Calculated properties

- MgZnHf2O6 (R3), -2.4% biaxial strain in the (0001) plane: PET-OMAD-S (machine-learned potential) energy relative to the unstrained cell 15.68 meV/atom, mean in-plane stress, positive in tension -9.241 GPa
- Cd2AsCl (#160), +2.4% (0001) biaxial strain, out-of-plane dimension fixed: PBEsol energy relative to the unstrained cell 9.575 meV/atom, mean in-plane stress, positive in tension 2.266 GPa
- Sc2Ga2Al3N7 (#8), -2.4% equibiaxial strain in (001): PBEsol energy relative to the unstrained cell 17.66 meV/atom, mean in-plane stress, positive in tension -12.77 GPa
- ordered InP0.5As0.5 (#115), uniaxial [001] strain of +3%: r2SCAN energy relative to the unstrained cell 4.269 meV/atom, uniaxial stress, positive in tension 1.801 GPa
- rock-salt NaF (Fm-3m), +1% uniaxial strain along [110]: vdW-DF-cx energy relative to the unstrained cell 0.252 meV/atom, uniaxial stress, positive in tension 0.631 GPa
- ordered Si0.5Ge0.25Sn0.25 (#115), +2% equibiaxial strain in (001): PET-MAD-S 1.6 (machine-learned potential) energy relative to the unstrained cell 6.056 meV/atom, mean in-plane stress, positive in tension 1.957 GPa
- boron nitride, 2D form, uniaxial strain ε_xx = +1.2%, x ∥ shortest lattice vector: r2SCAN energy relative to the unstrained cell 3.466 meV/atom, uniaxial stress, positive in tension 3.393 N/m
- alpha-trisilicon tetranitride (#159), +1% equibiaxial strain in (0001): PBEsol energy relative to the unstrained cell 2.986 meV/atom, mean in-plane stress, positive in tension 4.689 GPa
- Cs2TiCl6 (Fm-3m), +0.75% shear strain between [110] and [001]: PBE energy relative to the unstrained cell 0.025 meV/atom, shear stress 0.039 GPa
- chalcopyrite magnesium silicon nitride (#122), +1.5% equibiaxial strain in (001): MACE-MPA-0 (machine-learned potential) energy relative to the unstrained cell 2.141 meV/atom, mean in-plane stress, positive in tension 2.104 GPa
- BiRuO3 (#161), uniaxial [0001] strain of -1.5%: MACE-MPA-0 (machine-learned potential) energy relative to the unstrained cell 0.638 meV/atom, uniaxial stress, positive in tension -1.106 GPa
- platinum (#225), +2.4% (111) biaxial strain, out-of-plane dimension fixed: GFN1-xTB (tight binding) energy relative to the unstrained cell 22.25 meV/atom, mean in-plane stress, positive in tension 7.822 GPa
- MgPtO2 (#166), uniaxial [11-20] strain of +1%: SevenNet-0 (machine-learned potential) energy relative to the unstrained cell 0.152 meV/atom, uniaxial stress, positive in tension 0.384 GPa
- carbon (#227), +3% (110) biaxial strain, out-of-plane dimension fixed: r2SCAN energy relative to the unstrained cell 37.58 meV/atom, mean in-plane stress, positive in tension 33.60 GPa
- iron monosulfide, 2D form, ε_yy = +1.5%, other strain components zero, y in-plane and ⊥ shortest lattice vector: SevenNet-l3i5 (machine-learned potential) energy relative to the unstrained cell 2.355 meV/atom, uniaxial stress, positive in tension 1.586 N/m
- cubic BaMoO3, +1% equibiaxial strain in (110): MACE-MPA-0 (machine-learned potential) energy relative to the unstrained cell 1.874 meV/atom, mean in-plane stress, positive in tension 2.098 GPa